At the HSE06 on r2SCAN geometries level, an O atom (bonded to 2 In and 2 Zn at 1.95 to 2.22 Å) in amorphous oxide of In and Zn in the atomic ratio 1:3 (undefected host, quenched structure no. 1) (remark: such values missed their lab check; a learned potential made the glass) shows a C_Q (e²qQ/h) of ¹⁷O of -1.86 MHz.
According to rev-vdW-DF2//r2SCAN+rVV10, the reaction OH* + PhCOOH → C7H5O2* + H2O (PhCOOH = benzoic acid) on amorphous HfO₂ with 6.7 OH per 100 Å² of surface (1.19 nm² surface unit cell) (remark: not checked against measurements; one patch of a glass that a learned potential made; other bonds change too) has an overall reaction energy, separated reactants to separated products of 0.20 eV and a by-product desorption energy of 1.60 eV.
According to rev-vdW-DF2//r2SCAN+rVV10, the reaction MoCl5 → MoCl4* + Cl* at a full inhibitor layer of butyltrihydroxysilane (bound by Si(nBu)(OH)3 → SiC4H11O3* + ½ H2; 5.4 per nm²) on bare W(110) (1.48 nm² cell) (remark: not checked against measurements; from a constrained structure, not a true saddle; the adsorbed precursor is ionized, so this holds only at about one per cell; the inhibitors move aside, over an unknown barrier) has an activation barrier from the adsorbed state of 5.75 eV.
According to r²SCAN, the intrinsic Frank partial in boron monoarsenide in F4̄3m (b = 1/3⟨111⟩, line direction ⟨110⟩, stacking fault on (111), lowest-energy core structure found, dislocation dipole array with core separation 14 Å) (remark: the same calculation in HSE06 missed its lab check) has a highest occupied level relative to the bulk VBM, over both cores (bulk band gap 1.4 eV) of -0.01 eV and an energy of the lowest empty state with respect to the top of the bulk valence band, taken over both cores, at a bulk energy gap of 1.4 eV of 0.74 eV.
At the r²SCAN level, Cd replacing Si in β-trisilicon tetranitride in P6₃/m (ground-state configuration in each charge state) (remark: not checked against measurements) shows a relaxation volume for q = -1, EF at the VBM of 15.7 Å3 and a ΔV_rel (q = -1, EF = EC) of 13.4 Å3.
According to HSE06 on r2SCAN+rVV10 geometries, a free-standing (010) film of 4 cation layers cut from polar orthorhombic (Pca21) ZrO2 (polar axis c, with 2 × (O replaced by 2 F) on each face per 27 Å² cell) (remark: this method missed its lab check; it may have no barrier to the lower form; only metastable; the k-mesh can miss a band edge) has a depth of the bulk valence band maximum below the higher of the two surface vacuum levels of 10.67 eV and an ionization energy (IE) from the bulk VBM to the lower of the two faces' vacuum levels of 8.76 eV.
According to optB88-vdW//rev-vdW-DF2, CH₃N(C)CH₂CH₂N(C)CH₂(ads) → CH₃N(C)CH₂CH₂NC(ads) + CH₂(ads) on mixed-terminated (Al/Co) CoAl(110) (remark: the same calculation in rev-vdW-DF2 missed its lab check) has a reaction barrier measured from the adsorbed reactant of 0.83 eV.
At the transition-state theory on HSE06-D3(BJ)//r2SCAN+rVV10 level, the reaction O-[C3H9Si]* + Mo(MeCp)(CO)2(NO) → O-Mo(CO)2(NO)* + [C3H9Si]MeCp (Mo(MeCp)(CO)2(NO) = dicarbonyl(methylcyclopentadienyl)(nitrosyl)molybdenum) at a full inhibitor layer of (dimethylamino)trimethylsilane (bound by SiMe3(NMe2) + H* → SiC3H9* + C2H7N; 2.7 per nm²) on amorphous Al₂O₃ with 7.2 OH per 100 Å² of surface (lateral cell area 1.11 nm², under 10 Pa of gas) (remark: not checked against measurements; one patch of a glass that a learned potential made; the slab has a lower form; with estimated vibrations) shows a base-10 logarithm of the unimolecular rate constant from the adsorbed state in s⁻¹ at 250 °C of -20.8.
At the transition-state theory with Eckart tunneling on ωB97M-V//ωB97X-D3(BJ) level, the vapor-phase ligand metathesis of MoF₆ with BCl₃ giving MoClF₅ and BCl₂F (remark: not checked against measurements) shows a log10 of the bimolecular rate constant in cm³/(molecule·s) at 100 °C (high-pressure limit) of -23.4, a log10 of the bimolecular rate constant in cm³/(molecule·s) at 200 °C (high-pressure limit) of -21.5, a log10 of the bimolecular rate constant in cm³/(molecule·s) at 300 °C (high-pressure limit) of -20.2 and a log10 of the bimolecular rate constant in cm³/(molecule·s) at 400 °C (high-pressure limit) of -19.2.
According to rev-vdW-DF2, the band of the rock of SiH2 bonded to two O (mixed with the bend of OH bonded to Si; one mode per cell) at the reacting site after the step O-SiH3* + H2O → O-SiH2(OH)* + H2 (earlier: SiH3(NiPr2) binds at O-H and loses NiPr2 as HNiPr2) on α-cristobalite SiO2(101) with 4.9 single silanols per nm² (1.6 nm² cell) (remark: not checked against measurements; the product may have lower forms) has an integrated IR absorption intensity per cell, polarised along the surface normal of 0.0 km/mol.
According to HSE06, a vacancy of In in bixbyite In2O3 in Ia-3 (charge +2, spin 3/2, on the In site with 6 O at a mean 2.19 Å, about C2 symmetry, nucleus: In with 6 O at 2.13 to 2.23 Å, 2.18 Å from the atom with the most spin, mean of 2 alike) (remark: a lower, rearranged state exists; the state is in doubt; the ground state is unsure) has a quadrupolar coupling constant CQ of ¹¹⁵In of 158 MHz, an EFG asymmetry parameter η of 0.07, a Voronoi spin population of the atom of -0.006 electrons, a s-orbital spin population in the atom's PAW sphere of -0.004 electrons and a p contribution to the site's PAW-sphere spin magnetisation of -0.006 electrons.
According to ωB97X-D3(BJ), gaseous SiCl2(OSiH3)⁻ (singlet, anion of: dichloro(siloxo)silicon) has a zero-point vibrational energy (ZPVE) of 0.896 eV, a harmonic frequency of the softest vibrational mode of 63 cm⁻¹ and a maximum harmonic wavenumber ν̃_max of 2251 cm⁻¹.
At the LAK + a wind-force scattering model level, the jump of one host Al atom into a neighboring Al vacancy in Pt2Al3 in P-3m1 (2.87 Å jump with fractional vector 0.33, 0.67, -0.29, from the 2d Al site to an equivalent one) (remark: the same calculation in r2SCAN missed its lab check; its sign is often wrong in transition metals) shows an electron-wind parameter K = ρZ_wind for I ∥ jump vector, counted negative when the wind drives the atom along the electron flow of -89 μΩ cm.
At the rev-vdW-DF2//r2SCAN+rVV10 level, Ge(100)-(2×1) with one Cl on each dimer atom and adsorbed H₂S (not dissociated, surface concentration 0.78E14 cm-2) (remark: not checked against measurements) shows a binding energy to the surface (negative if bound) of -0.15 eV.
According to r²SCAN, an O atom (bonded to 1 In and 3 Zn; 3.10 Å from the defect) at an O vacancy (charge 0; the missing O was bonded to 2 In and 2 Zn; nearest metals Zn at 1.6 Å, In at 2.0 Å, Zn at 2.1 Å, In at 2.3 Å and Zn at 3.4 Å) in amorphous oxide of In and Zn in the atomic ratio 1:1 (remark: not checked against measurements; a learned potential made the glass; it may ionize in a larger cell; with the core hole its sign may differ) has a ΔEB(O 1s, initial state) with respect to the pristine-film O average of 0.36 eV and a change in the atom's initial-state O 1s binding energy on introducing the defect of 0.10 eV.
According to r²SCAN, a Si vacancy defect in sinoite (disilicon dinitride oxide) (total magnetization (μB): 0 for q = -2, 1 for q = -3, metastable minimum for q = -2) (remark: a lower electronic state was found; one vibration describes it poorly; such values missed their lab check) has a Huang–Rhys factor S for relaxation in charge state -2 from the geometry of charge state -3 of 22, an effective mode energy in charge state -2, one-dimensional -2/-3 configuration coordinate of 48 meV, a Huang–Rhys factor S for relaxation in charge state -3 from the geometry of charge state -2 of 150 and an effective mode energy in charge state -3, one-dimensional -2/-3 configuration coordinate of 23 meV.
At the harmonic transition-state theory on r2SCAN+rVV10//rev-vdW-DF2 level, the reaction Ti(CH3CH(CH3)O)4(NH)* → Ti(CH3CH(CH3)O)4* + NH* on N/Ti-terminated TiN(100) (remark: the same calculation in rev-vdW-DF2 missed its lab check on barriers; the barrier may be too low, as DFT didn't follow the whole path) shows a log10 of the rate constant of the forward reaction in s⁻¹ at 200 °C of -6.7, a log10 of the rate constant of the forward reaction in s⁻¹ at 300 °C of -3.4, a log10 of the rate constant of the forward reaction in s⁻¹ at 400 °C of -1.0 and a log10 of the reverse rate constant in s⁻¹ at 300 °C, per site at unit coverages of 2.7.
At the r2SCAN + T-matrix and Boltzmann transport level, B replacing Ga in IGZO in R3m (ordered supercell, charge state 0, isotropic average) (remark: this method missed its lab check; the real, disordered material conducts heat much less well) shows a phonon thermal conductivity at room temperature and a defect density of 1 × 10¹⁷ cm⁻³ of 24.8 W m⁻¹ K⁻¹, a lattice component of the thermal conductivity at room temperature with 1 × 10¹⁸ defects per cm³ of 24.7 W m⁻¹ K⁻¹, a κ_lat(300 K) at a defect concentration of 1×10¹⁹ cm⁻³ of 24.2 W m⁻¹ K⁻¹, a phonon thermal conductivity at room temperature and a defect density of 1 × 10²⁰ cm⁻³ of 20.6 W m⁻¹ K⁻¹ and a phononic thermal conductivity at room temperature with 1 × 10²¹ defects per cubic centimetre of 12.2 W m⁻¹ K⁻¹.
According to r2SCAN+rVV10//rev-vdW-DF2, the elementary step AlH(CH₃)₂F* + TiF₃* → Ti(CH₃)F₃* + AlH(CH₃)F* on the Al-terminated (110) surface of γ-TiAl (remark: this method puts whole depositions too far uphill; the energy of spin polarization is rev-vdW-DF2's; the slab's lower magnetic state isn't used) has a reaction energy at infinite separation of the adsorbed species of -0.90 eV.
According to r2SCAN+rVV10 + transition-state theory with a kT/h prefactor, normal Zn-O bond near the interface of a-SiO₂ on a-InGaZnO₄ (0.6 Å into the amorphous SiO2 from interface 1, total charge 0, reaction: Zn-O + HF → Zn-F + H-O) (remark: one path at one site in one model; not checked against measurements) has a log10 kf (kf in s⁻¹, ZPE-corrected) at 125 °C of -1.1 and a log10 kf (kf in s⁻¹, ZPE-corrected) at 400 °C of 4.9.
At the ωB97X-D3(BJ) level, gaseous Ga(SiCl3)Cl2⁻ (doublet, anion of: dichloro(trichlorosilyl)gallium) shows a zero-point vibrational energy (ZPVE) of 0.219 eV, a harmonic frequency of the softest vibrational mode of 16 cm⁻¹ and a maximum harmonic wavenumber ν̃_max of 538 cm⁻¹.
At the r²SCAN level, O-deficient antipolar orthorhombic (Pbca) HfO₂ with 1.56% of the O sites vacant, uncompensated (unstrained Hf₃₂O₆₃ supercell) (remark: not checked against measurements) shows a total energy relative to the ferroelectric orthorhombic phase (Pca21) of -16.4 meV per formula unit.
At the r2SCAN+rVV10 level, a single Ru adatom at a type-A step edge (square microfacet) of Ru(0001) with every third edge atom replaced by Ti (remark: this method missed its lab check on barriers; the adatom is metastable, as it's lower once it enters or rearranges the surface; the slab's magnetism may be an artefact; the added element's arrangement is assumed) shows an upper-terrace surface diffusion activation energy, hop mechanism of 0.553 eV, a ledge diffusion barrier, hopping at the foot of the step of 1.217 eV, a step-edge crossing barrier for a downward hop, referenced to the adatom at the upper edge of 0.981 eV, an Ehrlich-Schwoebel (ES) barrier, hopping mechanism, as descent saddle minus terrace saddle of 0.500 eV, an activation energy for step descent via the exchange mechanism, starting at the upper edge of 0.288 eV and an Ehrlich–Schwoebel barrier for exchange (step-descent saddle energy minus terrace saddle energy) of -0.193 eV.
At the rev-vdW-DF2 level, the NbSi₂(101̄2) slab with one Pt atom substituted at the Nb site 0.7 Å below its Si-terminated surface shows a height h of Pt above the top atoms of the bare surface of -1.02 Å, a distance of Pt from the ideal lattice position of 0.27 Å, a nearest-neighbor Pt–Si distance of 2.43 Å, a net Bader charge of Pt of -1.20 e and a maximum displacement of the host atoms of 0.74 Å.